Calculated properties

When a wurtzite-structured ZnO(0001) thin film with zirconium (0001) top and bottom electrodes shorted together (8 cation planes thick, hcp Zr strained to fit the film, single domain, at the interface that the polarization points away from) is calculated with r2SCAN+rVV10 (remark: not checked against measurements; an interface reacted), the areal number density of film O to electrode Zr contacts is 33.3 per nm², the minimum O(film)–Zr(electrode) interatomic distance d$_{min}$ is 2.03 angstrom and the avg. contact length, film O to electrode Zr is 2.05 angstrom.

We ran HSE06 on a pair made of nitrogen-site sulfur and the boron vacancy in c-BN (charge -1, spin 1/2, about C3v symmetry, nucleus: N with 3 B at 1.49 to 1.51 Å, 2.35 Å from the atom with the most spin, mean of 3 alike) and found that its PAW-sphere p spin population of the atom is 0.113 electrons.